DFT results

B2 PdIn, (111) plane strained biaxially by +1% by r²SCAN => calculated band gap 0.00 eV [lab value: unstrained PdIn (B2, Pm-3m): band gap = 0 eV (a metal, no gap)]
SnGeC3Si (Cm, monoclinic) by HSE06 => calculated band gap 0.49 eV
TiO2 (I4/m, tetragonal), lattice parameters set to GeO2 values by DD-r²SCANH => calculated band gap 4.82 eV [lab value: unstrained TiO2 (anatase, I41/amd): band gap = 3.2 eV (bulk value)]
InGa2Te2Se (Cm, monoclinic), (001) plane strained biaxially by -3% by HSE06+D3(BJ) => calculated band gap 1.77 eV